Crystal; Space group; System; Functional; Remark; Surface formation energy [J/m^2]
YInSn intermetallic; P3m1; (112̄0) surface plane, film thickness 4.6 Å; r2SCAN; -; 0.72
rhodium zinc boride Rh₆Zn₅B; Immm; (001) surface plane, film thickness 6.1 Å; r2SCAN; -; 1.75
TiBi2; I4/mcm; (101) surface, 8.9 Å film; r²SCAN+rVV10; doubtful: it includes the strain energy of another functional's geometry; 0.89
Fe13Si2; C2/m; (001) surface, 14.0 Å film; PBEsol; -; 3.27